Compound	Symmetry	System	Theory	Remark	Result
NbSi₂ (niobium disilicide)	P6₂22	Ir diffusing by the vacancy mechanism, occupying the Nb lattice site, associated with a missing Nb atom	RPBE on r2SCAN geometries	not checked against measurements; an upper bound; activation energies built on it missed their lab check	migration barrier (along [010]) 4.77 eV; upper bound on the migration barrier (in all three dimensions) 4.90 eV; top of the highest hop in which the guest moves (above the lowest guest-vacancy pair) 4.07 eV
W diffusion along the coincidence-site-lattice interface between Ru(0001) and Ti-terminated TiN(111)	-	16:13 supercell match, relative rotation 13.9°, with the strain (0.3% and 0.3%) applied to TiN	GGA-PBEsol	the same calculation in r2SCAN missed its lab check; an idealized interface	segregation energy from its most stable site in bulk Ru (negative if bound) -0.11 eV
β-silicon nitride	-	Os dopant on a Si site (Os_Si), charge -1, spin 1/2, about Cs symmetry, nucleus: N with 2 Si at 1.66 to 1.68 Å and 1 Os at 2.01 Å, 2.01 Å from the atom with the most spin, mean of 2 alike	PBEsol on HSE06 geometries	-	isotropic ¹⁴N hyperfine coupling a 1.59 MHz; axial ¹⁴N hyperfine coupling b (A∥ = a + 2b) 3.28 MHz; quadrupole coupling eQVzz/h of ¹⁴N -1.84 MHz; net spin on the atom (in its Voronoi cell) 0.077 electrons
aqueous cleavage of the Si-O bond of Si(OH)3-OH by water (helped by F⁻)	-	associative pathway, 3 additional explicit waters, etchant concentration 1 mol/L	LC-ωPBE-D3(BJ)/SMD//B3LYP-D4	this method missed its lab check; the change with temperature is unreliable	log10 of the Eyring rate per bond in s⁻¹ (80 °C, 1 mol/L of etchant) -1.1